DFT results

crystal	space group	method	theoretical min. direct gap [eV]	theoretical SOC-corrected band gap [eV]	theoretical minimum vertical band gap in the presence of SOC [eV]
ordered Cs0.5K0.5TlBr2	P2/m, No. 10	HSE06	3.90	3.57	3.67
FrAu	Pm-3m	HSE06	1.84	1.08	1.70